DFT results

r2SCAN gives Al on the Mg site in cubic In7Mg in Fm-3m (site fraction 1/4) a lattice parameter a of 9.314 Å, a ⟨dNN⟩ (dopant site, 12-fold coordination) of 3.276 Å and a volume change per atom of -0.164 %.
HSE06 gives a neutral H vacancy in HCoO2 in R-3m (64-atom cell) a total spin magnetic moment of the cell of 1 μB.
r2SCAN predicts that the (101) surface of PtIn4 in P4/nbm (8.5 Å film) has a density of states within about 0.2 eV of the Fermi energy of 0.475 states/eV per atom.
PBEsol predicts that rhombohedral ordered In0.2Ga0.8P (11-20) in R3m (5.9 Å thick layer) has an ionization energy of 5.36 eV.
HSE06 predicts that tetragonal GaZn2AgS4 in I-42m has a ΔHf of -0.80 eV per atom.
r2SCAN predicts that Re substituting for Ti in ilmenite-type ZnTiO3 in R-3 (1 in 8) (remark: doubtful: differences from other cells or methods may come from unequal k-meshes, smearings or other settings) has a max. atomic spin moment ms of 1.608 μB.
r2SCAN predicts that tetragonal Ta3B2 (101) in P4/mbm (4.3 Å thick layer) has a work function Φ of 3.83 eV.
PBEsol predicts that orthorhombic MoWGe2Si2 in Amm2 has an average volume per atom of 14.1 Å³ per atom.
PBEsol gives tetragonal Fe5V4Nb (110) in P4/mmm (5.9 Å thick layer) a work function Φ of 4.68 eV.
HISS predicts that monoclinic InZnCsP2 (010) in C2/m (4.2 Å thick layer) has a calculated smallest valence-to-conduction band gap at the same k-point of 2.318 eV.
r2SCAN+rVV10 predicts that the (110) surface of Ir4Ni5 in I4/mmm (16.5 Å film) has a work function Φ of 5.32 eV.
rev-vdW-DF2 predicts that tetragonal IrRuCaSi2 in I-4m2 has a calculated band gap of 0.00 eV.
BEEF-vdW predicts that monoclinic Pb2Cd2PAs3 in C2 has a ΔHf of 0.05 eV per atom.
PBEsol gives orthorhombic NiNbSi in Pnma a density of states within about 0.4 eV of the Fermi energy of 0.614 states/eV per atom, a Hill shear modulus of 104.9 GPa, a Young's modulus E in the Hill approximation of 272.1 GPa, a Poisson's ratio νH in the Hill approximation of 0.297, a longitudinal acoustic velocity (polycrystalline average) of 6.951 km s⁻¹ and a vt (polycrystal) of 3.736 km s⁻¹.
HISS predicts that the (110) surface of V8AlGe2 in C2/m (7.9 Å film) has a work function Φ of 3.91 eV.
r2SCAN+D3(BJ) predicts that Bi on the Te site in 1T-NbTe2 in P-3m1 (5.56% Bi doping) (remark: doubtful: the cells may differ in a second way, such as a distortion that only some of them made, so their differences needn't come from the stated change) has a lattice parameter a of 3.682 Å, a unit-cell edge length c of 6.816 Å, a ⟨dNN⟩ (dopant site, 3-fold coordination) of 2.941 Å and a volume change per atom of -0.964 %.
HSE06 predicts that tetragonal Ir2Y3Mg (110) in P4/mmm (9.8 Å thick layer) (remark: doubtful: it includes the strain energy of another functional's geometry) has a surface energy σ of 1.14 J m⁻².
vdW-DF-C09 predicts that Zn on the In site (7-fold site) in orthorhombic In3Au5 in Cmcm (site fraction 1/12) (remark: doubtful: it includes the strain energy of another functional's geometry) has a substitution energy of -0.09 eV.
SevenNet-l3i5 (machine-learned potential) predicts that LiMnPt2Sn2 in P-4m2 has a θD from elastic constants of 172.6 K.
HSE06 gives a neutral Y vacancy defect (4-fold site) in monoclinic IrRuY4 in C2/c (supercell size: 24 atoms) a density of states within about 0.4 eV of the Fermi energy of 0.556 states/eV per atom.
r2SCAN+D3(BJ) gives a neutral S-on-Te antisite (next to 1 S, 3 Sb and 2 Te) in InSb3S2Te4 in P1 (30-atom cell, from the pure elements) an E_form of -0.23 eV.
r2SCAN+D3(BJ) gives a sheet of monoclinic TaZr3Se7Te in Cm (1 monolayer) a density of states within about 0.2 eV of the Fermi energy of 0.329 states/eV per atom.
PBEsol gives cubic Cd4Ni16Lu3Y in P-43m a density of states within about 0.4 eV of the Fermi energy of 0.864 states/eV per atom and an alloy formation enthalpy from the F-43m parent compounds YNi4Cd and LuNi4Cd of 0.212 meV atom⁻¹.
PBEsol predicts that Hf on the vanadium site in Cr3Si-type AuV3 (site fraction 1/24) has a density of states within about 0.4 eV of the Fermi energy of 1.355 states/eV per atom, a spin polarization near the Fermi level of 1.90 % and a max. atomic spin moment ms of 0.203 μB.